Relaxed structures from a DFT study of tmm adsorbed on Al/Cu-terminated η2-CuAl(001) (axes b < c < a)

They can include metastable forms and reference structures, such as a clean host or a free molecule. Learned potentials proposed many of the starting structures, and made any amorphous part.

A slab (Al60C4Cu55H6), relaxed in rev-vdW-DF2 with the first 80 atoms held:
125
Lattice="11.861 0 0 -5.7262 10.3872 0 0 0 27.5" pbc="T T F"
Al 3.222 1.439 6
Cu 5.719 1.651 6.026
Al -0.295 3.516 6
Cu 2.202 3.728 6.026
Al 8.048 5.594 6
Cu -1.315 5.806 6.026
Al 4.531 7.671 6
Cu 7.028 7.883 6.026
Al 1.013 9.749 6
Cu 3.511 9.961 6.026
Al 8.217 1.863 6.053
Al 4.699 3.94 6.053
Al 1.182 6.018 6.053
Al -2.335 8.095 6.053
Al 6.008 10.173 6.053
Cu 1.074 1.818 7.314
Cu 9.417 3.895 7.314
Cu 5.9 5.973 7.314
Cu 2.382 8.05 7.314
Cu -1.135 10.128 7.314
Cu 10.333 1.429 7.399
Cu 6.815 3.507 7.399
Cu 3.298 5.584 7.399
Cu -0.219 7.662 7.399
Cu -3.737 9.739 7.399
Al 5.745 1.694 8.638
Al 2.228 3.772 8.638
Al -1.29 5.849 8.638
Al 7.054 7.926 8.638
Al 3.536 10.004 8.638
Al 2.954 0.985 8.86
Al -0.563 3.063 8.86
Al 7.78 5.14 8.86
Al 4.263 7.217 8.86
Al 0.745 9.295 8.86
Al 0.163 0.276 9.083
Al 8.507 2.353 9.083
Al 4.989 4.431 9.083
Al 1.472 6.508 9.083
Al -2.046 8.586 9.083
Cu 7.436 0.541 10.321
Cu 3.919 2.618 10.321
Cu 0.401 4.696 10.321
Cu -3.116 6.773 10.321
Cu 5.227 8.851 10.321
Cu 4.834 0.152 10.406
Cu 1.317 2.229 10.406
Cu -2.201 4.307 10.406
Cu 6.143 6.384 10.406
Cu 2.625 8.462 10.406
Al 9.552 0.107 11.668
Cu 0.189 0.319 11.694
Al 2.686 0.531 11.72
Al 6.035 2.185 11.668
Cu 8.532 2.397 11.694
Al -0.832 2.608 11.72
Al 2.517 4.262 11.668
Cu 5.015 4.474 11.694
Al 7.512 4.686 11.72
Al -1 6.34 11.668
Cu 1.497 6.551 11.694
Al 3.995 6.763 11.72
Al -4.518 8.417 11.668
Cu -2.02 8.629 11.694
Al 0.477 8.841 11.72
Cu 7.404 0.486 12.982
Cu 3.886 2.564 12.982
Cu 0.369 4.641 12.982
Cu -3.148 6.718 12.982
Cu 5.195 8.796 12.982
Cu 4.802 0.097 13.067
Cu 1.284 2.175 13.067
Cu -2.233 4.252 13.067
Cu 6.111 6.33 13.067
Cu 2.593 8.407 13.067
Al 0.214 0.362 14.305
Al 8.557 2.44 14.305
Al 5.04 4.517 14.305
Al 1.523 6.595 14.305
Al -1.995 8.672 14.305
Al 5.777 1.77 14.533
Al 7.105 7.991 14.533
Al 3.572 10.065 14.515
Al -0.561 3.066 14.647
Al 2.268 3.8 14.589
Al -1.285 5.898 14.589
Al 4.281 7.257 14.731
Al 0.771 9.33 14.731
Al 3.015 1.02 14.755
Al 7.781 5.21 14.755
Cu 10.237 1.268 16.045
Cu 6.733 3.381 16.065
Cu 0.646 5.113 16.053
Cu 3.186 5.474 16.082
Cu -0.263 7.511 16.08
Cu -3.808 9.608 16.065
Cu 7.69 0.996 16.162
Cu 4.143 3.107 16.243
Cu -2.798 7.206 16.242
Cu 5.502 9.293 16.162
Al 0.609 1.041 17.089
Al 8.96 3.114 17.089
Cu -0.482 3.202 17.061
Al 5.422 5.164 17.107
Al -1.614 9.319 17.106
Cu 4.37 7.375 17.209
Cu 0.829 9.466 17.209
Al 3.271 9.557 17.235
Cu 3.026 1.193 17.26
Al 5.505 1.332 17.304
Cu 7.926 5.305 17.26
Al 6.851 7.542 17.303
Al 1.827 7.114 17.442
Al 1.967 3.56 17.588
Al -1.352 5.519 17.587
C 1.589 6.711 19.488
C 1.591 4.232 19.563
C -0.586 5.522 19.563
C 0.861 5.483 19.599
H 2.629 6.677 19.835
H 1.061 7.608 19.836
H 1.035 3.376 19.968
H 2.596 4.299 20.003
H -1.07 4.625 19.97
H -1.011 6.437 19.999

A slab (Al60C4Cu55H6), relaxed in rev-vdW-DF2 with the first 80 atoms held:
125
Lattice="11.861 0 0 -5.7262 10.3872 0 0 0 27.5" pbc="T T F"
Al 3.222 1.439 6
Cu 5.719 1.651 6.026
Al -0.295 3.516 6
Cu 2.202 3.728 6.026
Al 8.048 5.594 6
Cu -1.315 5.806 6.026
Al 4.531 7.671 6
Cu 7.028 7.883 6.026
Al 1.013 9.749 6
Cu 3.511 9.961 6.026
Al 8.217 1.863 6.053
Al 4.699 3.94 6.053
Al 1.182 6.018 6.053
Al -2.335 8.095 6.053
Al 6.008 10.173 6.053
Cu 1.074 1.818 7.314
Cu 9.417 3.895 7.314
Cu 5.9 5.973 7.314
Cu 2.382 8.05 7.314
Cu -1.135 10.128 7.314
Cu 10.333 1.429 7.399
Cu 6.815 3.507 7.399
Cu 3.298 5.584 7.399
Cu -0.219 7.662 7.399
Cu -3.737 9.739 7.399
Al 5.745 1.694 8.638
Al 2.228 3.772 8.638
Al -1.29 5.849 8.638
Al 7.054 7.926 8.638
Al 3.536 10.004 8.638
Al 2.954 0.985 8.86
Al -0.563 3.063 8.86
Al 7.78 5.14 8.86
Al 4.263 7.217 8.86
Al 0.745 9.295 8.86
Al 0.163 0.276 9.083
Al 8.507 2.353 9.083
Al 4.989 4.431 9.083
Al 1.472 6.508 9.083
Al -2.046 8.586 9.083
Cu 7.436 0.541 10.321
Cu 3.919 2.618 10.321
Cu 0.401 4.696 10.321
Cu -3.116 6.773 10.321
Cu 5.227 8.851 10.321
Cu 4.834 0.152 10.406
Cu 1.317 2.229 10.406
Cu -2.201 4.307 10.406
Cu 6.143 6.384 10.406
Cu 2.625 8.462 10.406
Al 9.552 0.107 11.668
Cu 0.189 0.319 11.694
Al 2.686 0.531 11.72
Al 6.035 2.185 11.668
Cu 8.532 2.397 11.694
Al -0.832 2.608 11.72
Al 2.517 4.262 11.668
Cu 5.015 4.474 11.694
Al 7.512 4.686 11.72
Al -1 6.34 11.668
Cu 1.497 6.551 11.694
Al 3.995 6.763 11.72
Al -4.518 8.417 11.668
Cu -2.02 8.629 11.694
Al 0.477 8.841 11.72
Cu 7.404 0.486 12.982
Cu 3.886 2.564 12.982
Cu 0.369 4.641 12.982
Cu -3.148 6.718 12.982
Cu 5.195 8.796 12.982
Cu 4.802 0.097 13.067
Cu 1.284 2.175 13.067
Cu -2.233 4.252 13.067
Cu 6.111 6.33 13.067
Cu 2.593 8.407 13.067
Al 0.214 0.362 14.305
Al 8.557 2.44 14.305
Al 5.04 4.517 14.305
Al 1.523 6.595 14.305
Al -1.995 8.672 14.305
Al 5.787 1.774 14.528
Al 7.103 8.002 14.528
Al 3.575 10.07 14.528
Al 2.274 3.796 14.579
Al -1.291 5.901 14.579
Al 3.018 1.022 14.751
Al -0.539 3.105 14.786
Al 7.782 5.214 14.751
Al 4.297 7.273 14.751
Al 0.778 9.352 14.751
Cu 10.245 1.281 16.045
Cu 3.224 5.459 16.05
Cu -0.293 7.536 16.05
Cu 6.738 3.385 16.061
Cu 0.634 5.089 16.066
Cu -3.806 9.613 16.061
Cu 7.694 1 16.186
Cu 4.173 3.104 16.218
Cu -2.814 7.23 16.218
Cu 5.505 9.298 16.186
Al 0.636 1.071 17.04
Al 8.975 3.152 17.04
Al 5.444 5.171 17.114
Al 1.904 7.241 17.064
Al -1.617 9.341 17.114
Cu 3.036 1.211 17.253
Al 5.512 1.341 17.312
Cu -0.491 3.186 17.313
Cu 7.938 5.321 17.253
Cu 4.37 7.385 17.258
Al 6.857 7.552 17.312
Cu 0.84 9.47 17.258
Al 3.32 9.638 17.308
Al 2.061 3.599 17.586
Al -1.361 5.62 17.586
C -0.528 3.122 19.543
C 1.66 4.296 19.491
C -0.556 5.605 19.491
C 0.187 4.332 19.566
H 2.137 5.267 19.676
H 0.063 6.492 19.676
H -0.004 2.2 19.805
H -1.588 3.136 19.805
H 2.083 3.536 20.165
H -1.427 5.609 20.165
